compound  case  theory  remark  result
metathesis reaction WBr₅ + Al(CH₃)₂Cl → WBr₄Cl + Al(CH₃)₂Br in the gas phase  -  collision-limit rate theory on ωB97M-V//ωB97X-D3(BJ)  not checked against measurements; no saddle was found, and the real rate may be far lower; strong spin-orbit coupling is left out  upper bound on log10(reaction probability per collision) at 100 °C (high-pressure limit) -0.3; upper bound on log10(reaction probability per collision) at 200 °C (high-pressure limit) -0.3; upper bound on log10(reaction probability per collision) at 300 °C (high-pressure limit) -0.3; upper bound on log10(reaction probability per collision) at 400 °C (high-pressure limit) -0.3
NO adsorbed on the (0001) face of β-Si₃N₄ carrying 6.0 × 10¹⁴ cm⁻² OH and 6.0 × 10¹⁴ cm⁻² NH  coverage 0.67 per nm², intact  rev-vdW-DF2//r2SCAN+rVV10  not checked against measurements; the surface is metastable, as it has a lower form  electronic adsorption energy ΔE_ads, exothermic negative -0.18 eV
AlN(10-10), with one OH on each top Al and one H on each top N  Si atom (in Cl5Si2; bonded to 3 Cl and Si) of the adsorbed product of the step O-H* + Si2Cl6 → O-Si(SiCl3)Cl2* + HCl (SiCl3 = trichlorosilyl), coverage 1.08 per nm²  r2SCAN ΔSCF on r2SCAN+rVV10 geometries  not checked against measurements; the surface is metastable, as it has a lower form; the product may have lower forms  Si 2p3/2 core-level shift (CLS) from the line of Si with bonds to 3 Cl and to Si in gas-phase Si₂Cl₆ -1.41 eV; Si 2p3/2 BE shift due to initial-state effects (ref. Si bound to 3 Cl and Si in Si₂Cl₆ vapour) -0.54 eV; relaxation contribution to the Si 2p3/2 chemical shift, referenced to silicon bonded to 3 Cl and one Si in the free Si₂Cl₆ molecule -0.87 eV
ferroelectric o-phase (Pca21) ZrO₂ (001) layer between two grounded Cu (111) contacts  8 cation planes thick, fcc Cu strained to fit the film, abrupt single-domain model, polarization counted from cubic fluorite  PBEsol on r2SCAN+rVV10 geometries  the same calculation in HSE06 missed its lab check  EC − EF at the interface that the polarisation points towards 2.23 eV; hole Schottky barrier height with polarization pointing toward the interface 1.61 eV
amorphous InGaZnO₄ with 6.9 OH/nm²  band of the symmetric W-F stretch of F bonded to W (one mode per cell) at the reacting site after the step O-WF5* + H2O → O-WF4(OH)* + HF (earlier: WF6 binds at O-H and loses F as HF), 1.2 nm² cell  r2SCAN+rVV10  one small patch, and a learned potential made the glass; the product may have lower forms  average length of the bonds undergoing the stretching vibration 1.896 angstrom; Cartesian IFC between the bonded atoms in the bond direction 19.8 eV/Å²
silicon-I  bismuth-vacancy complex (Bi_Si–V_Si), charge 0, spin 1/2, about Cs symmetry, nucleus: Bi with 3 Si at 2.71 Å, part of the defect, 3.35 Å from the atom with the most spin  PBEsol on HSE06 geometries  the ground state is unsure; may be spin-contaminated; the isotropic part lacks core polarization  isotropic hyperfine constant a_iso of bismuth-209 383 MHz; anisotropic ²⁰⁹Bi hyperfine constant b (A∥ = a + 2b) 7.79 MHz
F⁻(aq) with NH₄⁺(aq) cleaving the Si-Si bond of SiHF-Si on an edge of a ten-atom silicon cluster capped with H modelling a (100) surface  3 further explicit waters, etchant at 1 mol/L, its parts already together, associative path  PBE0-D3(BJ)/SMD//B3LYP-D4  this method missed its lab check; the change with temperature is unreliable; B3LYP-D4 and ωB97M-V disagree, so the saddle may be misplaced  per-bond log10 TST rate (rate in s⁻¹) for 1 M preassociated etchant at T = 80 °C 1.7
clean (110) surface of molybdenum  band of the antisymmetric C-H stretch of CH3 bonded to O (2 modes per cell) at the reacting site before the step OMe* → H2C=O* + H* (earlier: OMe is adsorbed alone), 1.1 nm² cell  r2SCAN+rVV10  -  average length of the bonds undergoing the stretching vibration 1.093 angstrom; Cartesian IFC between the bonded atoms in the bond direction 30.0 eV/Å²
a bilayer of GaSe-type Ga2SeTe (Se-Ga-Ga-Te from the bottom) on SnSe2 in AbC BaaB stacking  sites lettered from the bottom, anions in capitals, strained to a common lattice  rev-vdW-DF2  not checked against measurements; rough, as the gap is nearly or fully closed; sensitive to the choice of valence shells  energy relative to AbC AccA stacking -0.36 meV per unit cell; perpendicular distance between facing atomic planes of neighbouring layers 3.042 angstrom
Hf₀.₅Zr₀.₅O₂ with the monoclinic P21/c structure and 6.25% cationic substitution by Ce  clamped to the polar phase's (001) plane at +3% biaxial strain, in its own lowest orientation, one quasi-random Hf15Zr15Ce2O64 cell  HSE06 on r2SCAN+rVV10 geometries  not checked against measurements  total energy difference with respect to the Pca2_1 ferroelectric film -115.0 meV per formula unit
polar orthorhombic (Pca21) ZrO2 with La on 6.25% of the cation sites and Cl on 3.12% of the anion sites  stress-free, one quasi-random Zr30La2O62Cl2 cell, uniform polarization reversal through the tetragonal structure  r2SCAN meta-GGA  not checked against measurements  ferroelectric switching barrier 67.9 meV per formula unit; relative energy of the reversed state (initial state = 0, dopants not redistributed) 28.6 meV per formula unit; half of the polarisation reversal 2P_s along the c-axis 48.5 μC/cm2
amorphous gallium zinc oxide with an atomic Ga:Zn ratio of 2:1  Ga atom (bonded to 4 O; 3.96 Å from the defect) at an O vacancy with one H 3.4 Å away (charge +1; as H on metal; the missing O was bonded to 2 Ga and 1 Zn; the metals nearest to the vacant site are Ga at 1.7 Å, Ga at 2.0 Å, Zn at 2.1 Å, Ga at 3.3 Å and Zn at 3.4 Å)  LAK on r2SCAN geometries  such values missed their lab check; a learned potential made the glass  ⁷¹Ga quadrupole coupling C_Q (eQV_zz/h) 17.0 MHz